Calculated properties

- (4-3-11) Bi3 Ca13 I9 Se4 surface (R3): r2SCAN surface energy 0.3 J m⁻²
- Ba2SrIn2O6 (C2/m), (001) surface: r2SCAN surface energy 0.7 J m⁻²
- (10-10) Hf4 In1 N3 surface (P6_3/mmc): r2SCAN surface energy 1.9 J m⁻²
- (1 0 0) B37 N35 surface (P1): r2SCAN (remark: may be polar) surface energy 1.5 J m⁻²
- (1 0 0) Ca1 La2 O6 Sn1 surface (P2_1/c): r²SCAN+rVV10 surface energy 1.4 J m⁻²
- (10-11) Ag6 O8 Te1 surface (R-3): r2SCAN surface energy 0.5 J m⁻²
- (0 2 1) Al2 In1 Sb3 surface (C222): r²SCAN+rVV10 (remark: may be polar) surface energy 0.8 J m⁻²
- (1 1 1) Cu2 Hg1 Li2 S8 Sn2 Zn1 surface (P-4): r2SCAN (remark: may be polar) surface energy 0.6 J m⁻²
- (10-13) N2 Ta1 Zr1 surface (P6_3/mmc): r2SCAN surface energy 1.8 J m⁻²
- (10-12) Al1 Pt2 Zr1 surface (P6_3/mmc): PBEsol surface energy 2.0 J m⁻²
- TiTa3Si2 (Cmmm), (201) surface: r2SCAN surface energy 2.7 J m⁻²
- SmRu2Si2 (P4/nmm), (112) surface: r2SCAN surface energy 1.7 J m⁻²